{"compound": "gas-phase reaction SiCl2(CO)⁻ → SiCl(CO) + Cl⁻", "method": "ωB97M-V//ωB97X-D3(BJ)", "remark": "not checked against measurements", "ΔE of dissociation at 0 K [eV]": 1.62}
{"compound": "anion dissociation (ZrCl(NH2)⁻ → Zr(NH2)⁻ + Cl, gas phase)", "method": "ωB97M-V//ωB97X-D3(BJ)", "remark": "not checked against measurements", "ΔE of dissociation at 0 K [eV]": 5.73}
{"compound": "the gas-phase dissociation ZnH(OMe)⁺ → ZnH + OCH3⁺ (rearranged)", "method": "ωB97M-V//ωB97X-D3(BJ)", "remark": "not checked against measurements", "ΔE of dissociation at 0 K [eV]": 1.52}
{"compound": "gas-phase dissociation InMe2(CH2tBu)⁺ → InMe2⁺ + CH2tBu", "method": "ωB97M-V//ωB97X-D3(BJ)", "remark": "not checked against measurements", "ΔE of dissociation at 0 K [eV]": 0.90}
{"compound": "the gas-phase dissociation Rh(C5Me5)(C2H4)⁻ → Rh(C2H4) + C5Me5⁻", "method": "ωB97M-V//ωB97X-D3(BJ)", "remark": "not checked against measurements", "ΔE of dissociation at 0 K [eV]": 2.66}
{"compound": "gas-phase dissociation Si(allyl)Cl3⁻ → Si(allyl)Cl2 + Cl⁻", "method": "ωB97M-V//ωB97X-D3(BJ)", "remark": "not checked against measurements", "ΔE of dissociation at 0 K [eV]": 1.62}
{"compound": "NbO(OH)3⁺ → NbO(OH)2⁺ + OH (gas phase)", "method": "ωB97M-V//ωB97X-D3(BJ)", "remark": "not checked against measurements", "ΔE of dissociation at 0 K [eV]": 2.43}
{"compound": "reaction TiH2⁺(g, rearranged) → TiH(g) + H⁺(g)", "method": "ωB97M-V//ωB97X-D3(BJ)", "remark": "not checked against measurements", "ΔE of dissociation at 0 K [eV]": 9.30}